DFT results

Compound & Theory & Remark & Thermodynamic energy threshold E$_{thr}$ at 0 K [eV] \\
\hline
gas-phase dissociative ionization e⁻ + BCl2(NHMe) → BCl2⁺ + NHMe + 2 e⁻ & ωB97M-V//ωB97X-D3(BJ) & not checked against measurements & 12.88 \\
ion-pair production in the gas phase (e + NbO(OH) → Nb(OH)⁺ + O⁻ + e) & CCSD(T)//ωB97X-D3(BJ) & not checked against measurements; some of this molecule's thresholds have a large triples correction & 12.72 \\
the gas-phase dissociative electron attachment e⁻ + InHMe2 → InMe2 + H⁻ & B2GP-PLYP-D3(BJ)//ωB97X-D3(BJ) & not checked against measurements & 2.40 \\
gas-phase ion-pair formation e⁻ + Mo(NtBu)(NMe2)2 → Mo(NtBu)(NMe2)⁺ + NMe2⁻ + e⁻ & B2GP-PLYP-D3(BJ)//ωB97X-D3(BJ) & not checked against measurements; a ground state's spin is unsure; spin-contaminated & 9.21 \\
dissociative electron ionisation of an isolated SeOBr molecule giving neutral SeBr, O⁺ and 2 outgoing electrons & B2GP-PLYP-D3(BJ)//ωB97X-D3(BJ) & not checked against measurements & 17.43 \\
the gas-phase dissociative electron attachment e⁻ + TiCpCl2 → TiCpCl⁻ + Cl & B2GP-PLYP-D3(BJ)//ωB97X-D3(BJ) & not checked against measurements; a ground state's spin is unsure & 3.97 \\
the gas-phase dissociative electron attachment e⁻ + GeEtCl3 → GeCl3 + C2H5⁻ & B2GP-PLYP-D3(BJ)//ωB97X-D3(BJ) & not checked against measurements & 3.60 \\
gas-phase dissociative electron attachment e⁻ + SiMeCl3 → SiMeCl2⁻ + Cl & B2GP-PLYP-D3(BJ)//ωB97X-D3(BJ) & not checked against measurements & 2.61 \\
dissociative electron ionisation of an isolated HfH$_3$Cl molecule giving neutral HfH$_2$Cl, H⁺ and 2 outgoing electrons & B2GP-PLYP-D3(BJ)//ωB97X-D3(BJ) & not checked against measurements & 16.85 \\
gas-phase electron-impact dissociative ionization InH$_2$(NH$_3$) + e⁻ → NH$_3$⁺ + InH$_2$ + 2e⁻ & B2GP-PLYP-D3(BJ)//ωB97X-D3(BJ) & not checked against measurements & 10.63 \\
the gas-phase dissociative ionization e⁻ + GaMe2(NHtBu) → GaMe2⁺ + NHtBu + 2 e⁻ & ωB97M-V//ωB97X-D3(BJ) & not checked against measurements & 9.58 \\
gas-phase dissociative electron attachment e⁻ + ZnMe(GeH3) → Zn(GeH3) + CH3⁻ & CCSD(T)//ωB97X-D3(BJ) & not checked against measurements & 3.03 \\